First-principles data

| compound | space group | case | functional | remark | result |
|---|---|---|---|---|---|
| ferric arsenate | No. 31 | - | TASK | not the ground state | magnetic moment per atom 0.83 μ_B/atom |
| alpha-CV2 (110) | - | 3.5 Å thick layer | r2SCAN meta-GGA | - | surface formation energy 2.89 J/m² |
| HfZr2NbTe8 | No. 2 | neutral Te-site vacancy (site 2 of 4), 24-atom host supercell | MS-PBEl | - | DOS near EF (about ±0.4 eV) 0.432 states/eV per atom |
| Cd3Zn3S2TeSe3 | Pm | - | PET-OMAD-S (machine-learned potential) | - | transverse acoustic velocity vT in polycrystalline form 1.962 km/s; Debye temperature from elastic constants 224.6 K |
| CsTiSeS2 (110) | No. 2 | 10.3 Å thick layer | DFT-LDA | - | calculated bandgap energy 0.27 eV |
| Sr9Al8SnSi18 | No. 1 | middle impurity pair | MACE-MPA-0 (machine-learned potential) | - | binding energy Eb of the defect pair (negative for attraction) 0.059 eV |
| Ca2PtSi | P21/m | - | HSE06 hybrid DFT | - | DOS near EF (about ±0.4 eV) 0.363 states/eV per atom |
| WMo4S10 | No. 8 | 2D slab, 1 monolayer | HSE12 | - | electron affinity χ 4.13 eV |